Simulation summary

| Crystal | Case | Functional | Remark | Result |
|---|---|---|---|---|
| amorphous Si3N4 with 4.3 F and 4.3 NH per nm² | reaction Hf(OtBu)4 → Hf(OtBu)3* + OtBu* (opening one of the surface's Si-N bonds; Hf(OtBu)4 = tetrakis(tert-butoxo)hafnium), 1.16 nm² cell | r²SCAN+rVV10 | its edge-sharing tetrahedra may be unusually reactive; one patch of a glass that a learned potential made; the slab has a lower form | length of the new Hf-N bond in the product 2.07 Å; length of the new O-Si bond in the product 1.63 Å |
| α-cristobalite SiO2(101) slab terminated with NH2 at 4.9 groups/nm² | reaction N-H* + Hf(MeCp)2Me(OMe) → N-Hf(MeCp)2(OMe)* + CH4 (Hf(MeCp)2Me(OMe) = methoxo(methyl)bis(methylcyclopentadienyl)hafnium), 1.63 nm² surface unit cell | r²SCAN+rVV10 | the slab has a lower form; the surface is metastable, as it has a lower form | length of the new Hf-N bond in the product 2.10 Å |
| NH2- and H-passivated Si(100)-(2×1) with one of each on every dimer and the NH2 groups lined up on a single side of the row | reaction N-H* + HfCl4 → N-HfCl3* + HCl, 1.18 nm² surface unit cell | r²SCAN+rVV10 | - | length of the new Hf-N bond in the product 1.99 Å |